Simulation summary

Q: What does r²SCAN give for G-phase Nb6Co16Si7?
A: The avg. on-site spring constant k of Nb is 156 N/m, the avg. on-site spring constant k of Co is 218 N/m and the avg. on-site spring constant k of Si is 221 N/m.

Task: estimate the r²SCAN result for tetragonal BaPr2In2O7 [P42/mnm, No. 136].
Answer: avg. on-site spring constant k of Ba 86 N/m, avg. on-site spring constant k of Pr 206 N/m, avg. on-site spring constant k of In 298 N/m and avg. on-site spring constant k of O 146 N/m

Q: What does r2SCAN+U give for trigonal TbCrTeO6 [P-31c, No. 163]?
A: The avg. on-site spring constant k of Tb is 181 N/m, the avg. on-site spring constant k of Cr is 401 N/m, the avg. on-site spring constant k of Te is 753 N/m and the avg. on-site spring constant k of O is 238 N/m.

Task: estimate the r2SCAN+U result for monoclinic LuWO4 [P2/c, No. 13].
Answer: avg. on-site spring constant k of Lu 219 N/m, avg. on-site spring constant k of W 576 N/m and avg. on-site spring constant k of O 233 N/m

Task: estimate the r²SCAN result for cubic BaAuGa [P213, No. 198].
Answer: avg. on-site spring constant k of Ba 46 N/m, avg. on-site spring constant k of Au 100 N/m and avg. on-site spring constant k of Ga 101 N/m

Task: estimate the r²SCAN result for monoclinic Ag3(AsO4)2 [P21/c, No. 14].
Answer: avg. on-site spring constant k of Ag 169 N/m, avg. on-site spring constant k of As 655 N/m and avg. on-site spring constant k of O 229 N/m

Q: What does r2SCAN+rVV10 give for C5H9NO2PbS [P21]?
A: The avg. on-site spring constant k of N is 748 N/m, the avg. on-site spring constant k of H is 232 N/m, the avg. on-site spring constant k of Pb is 98 N/m, the avg. on-site spring constant k of C is 773 N/m, the avg. on-site spring constant k of O is 397 N/m and the avg. on-site spring constant k of S is 169 N/m.

Task: estimate the r²SCAN result for tetragonal LuAu2 [I4/mmm, No. 139].
Answer: avg. on-site spring constant k of Lu 133 N/m and avg. on-site spring constant k of Au 83 N/m

Task: estimate the r2SCAN+rVV10 result for monoclinic TaOBr2Cl [C2/m, No. 12].
Answer: avg. on-site spring constant k of Ta 374 N/m, avg. on-site spring constant k of O 225 N/m, avg. on-site spring constant k of Br 93 N/m and avg. on-site spring constant k of Cl 109 N/m

Q: What does r2SCAN+rVV10 give for Ge8Te7Se [R3m]?
A: The avg. on-site spring constant k of Ge is 65 N/m, the avg. on-site spring constant k of Te is 81 N/m and the avg. on-site spring constant k of Se is 72 N/m.

Q: What does r2SCAN+rVV10 give for half-Heusler GdPdBi?
A: The avg. on-site spring constant k of Gd is 119 N/m, the avg. on-site spring constant k of Pd is 86 N/m and the avg. on-site spring constant k of Bi is 120 N/m.

Q: What does r2SCAN+rVV10 give for orthorhombic Ca2MgBi2 [Cmc21, No. 36]?
A: The avg. on-site spring constant k of Ca is 55 N/m, the avg. on-site spring constant k of Mg is 71 N/m and the avg. on-site spring constant k of Bi is 80 N/m.

Q: What does r²SCAN give for orthorhombic Ca2HfO4 [Pbca, No. 61]?
A: The avg. on-site spring constant k of Ca is 140 N/m, the avg. on-site spring constant k of Hf is 380 N/m and the avg. on-site spring constant k of O is 174 N/m.

Q: What does r²SCAN give for tetragonal SrMgGe [P4/nmm, No. 129]?
A: The avg. on-site spring constant k of Sr is 58 N/m, the avg. on-site spring constant k of Mg is 75 N/m and the avg. on-site spring constant k of Ge is 77 N/m.

Q: What does r2SCAN+rVV10 give for CaBiSe2F [P4/nmm]?
A: The avg. on-site spring constant k of Ca is 78 N/m, the avg. on-site spring constant k of Bi is 110 N/m, the avg. on-site spring constant k of Se is 79 N/m and the avg. on-site spring constant k of F is 71 N/m.

Task: estimate the r²SCAN result for α-Mg2V2O7 [P21/c].
Answer: avg. on-site spring constant k of Mg 152 N/m, avg. on-site spring constant k of V 787 N/m and avg. on-site spring constant k of O 263 N/m

Q: What does r2SCAN+U give for trigonal SrCaVF6 [P-31c, No. 163]?
A: The avg. on-site spring constant k of Sr is 124 N/m, the avg. on-site spring constant k of Ca is 169 N/m, the avg. on-site spring constant k of V is 258 N/m and the avg. on-site spring constant k of F is 91 N/m.

Task: estimate the r²SCAN result for rhombohedral LiScS2 [R-3m, No. 166].
Answer: avg. on-site spring constant k of Li 21 N/m, avg. on-site spring constant k of Sc 141 N/m and avg. on-site spring constant k of S 113 N/m

Q: What does r2SCAN+rVV10 give for CrSe2 [P63/mmc]?
A: The avg. on-site spring constant k of Cr is 212 N/m and the avg. on-site spring constant k of Se is 133 N/m.

Task: estimate the r2SCAN+U result for colquiriite-type LiCaNiF6.
Answer: avg. on-site spring constant k of Li 55 N/m, avg. on-site spring constant k of Ca 135 N/m, avg. on-site spring constant k of Ni 399 N/m and avg. on-site spring constant k of F 114 N/m

Task: estimate the r²SCAN result for tetragonal ZnGeP2 (ZGP) [P-4m2, No. 115].
Answer: avg. on-site spring constant k of Zn 131 N/m, avg. on-site spring constant k of Ge 201 N/m and avg. on-site spring constant k of P 194 N/m

Q: What does r²SCAN give for tetragonal Eu2Cu6P5 [I4/mmm, No. 139]?
A: The avg. on-site spring constant k of Eu is 109 N/m, the avg. on-site spring constant k of Cu is 63 N/m and the avg. on-site spring constant k of P is 138 N/m.

Q: What does r2SCAN+U give for ZnInMoO4 [Imma]?
A: The avg. on-site spring constant k of Zn is 136 N/m, the avg. on-site spring constant k of In is 290 N/m, the avg. on-site spring constant k of Mo is 364 N/m and the avg. on-site spring constant k of O is 195 N/m.

Task: estimate the r²SCAN result for triclinic GaPO3S [P1, No. 1].
Answer: avg. on-site spring constant k of Ga 322 N/m, avg. on-site spring constant k of P 869 N/m, avg. on-site spring constant k of O 361 N/m and avg. on-site spring constant k of S 199 N/m

Q: What does r²SCAN give for orthorhombic La2MnO2Se2 [Cmc21, No. 36]?
A: The avg. on-site spring constant k of La is 168 N/m, the avg. on-site spring constant k of Mn is 107 N/m, the avg. on-site spring constant k of O is 143 N/m and the avg. on-site spring constant k of Se is 78 N/m.

Task: estimate the r2SCAN+U+rVV10 result for orthorhombic Tl2MnF5·H2O [Cmcm, No. 63].
Answer: avg. on-site spring constant k of Tl 39 N/m, avg. on-site spring constant k of Mn 404 N/m, avg. on-site spring constant k of O 542 N/m, avg. on-site spring constant k of H 265 N/m and avg. on-site spring constant k of F 97 N/m

Q: What does r2SCAN+rVV10 give for monoclinic Cd2As3I [C2/c, No. 15]?
A: The avg. on-site spring constant k of Cd is 73 N/m, the avg. on-site spring constant k of As is 166 N/m and the avg. on-site spring constant k of I is 42 N/m.

Task: estimate the r²SCAN result for KCuZrF7 [Cmcm].
Answer: avg. on-site spring constant k of K 35 N/m, avg. on-site spring constant k of Cu 236 N/m, avg. on-site spring constant k of Zr 450 N/m and avg. on-site spring constant k of F 125 N/m

Task: estimate the r²SCAN result for Ba2CuZnO2Se2 [P3m1].
Answer: avg. on-site spring constant k of Ba 101 N/m, avg. on-site spring constant k of Cu 84 N/m, avg. on-site spring constant k of Zn 114 N/m, avg. on-site spring constant k of O 123 N/m and avg. on-site spring constant k of Se 79 N/m

Task: estimate the r2SCAN+rVV10 result for cubic thallous iodide.
Answer: avg. on-site spring constant k of Tl 16 N/m and avg. on-site spring constant k of I 27 N/m

Task: estimate the r²SCAN result for orthorhombic Ca2ZnHfS5 [Cmc21, No. 36].
Answer: avg. on-site spring constant k of Ca 67 N/m, avg. on-site spring constant k of Zn 113 N/m, avg. on-site spring constant k of Hf 168 N/m and avg. on-site spring constant k of S 119 N/m

Task: estimate the r²SCAN result for BaTeO4 [P21/c].
Answer: avg. on-site spring constant k of Ba 93 N/m, avg. on-site spring constant k of Te 739 N/m and avg. on-site spring constant k of O 221 N/m